Simulation summary

## Ge_2Si≡Ge• near SiO2 on relaxed Si0.25Ge0.75(001), at a depth of 0.5 Å in the Si0.25Ge0.75 from interface 2
TASK results
remark: one site in one model; shallow levels aren't counted
energetically favoured charge state with EF at the top of the Si0.25Ge0.75 valence band: 0.00 e
stable defect charge state at EF = EC of Si0.25Ge0.75: -1 e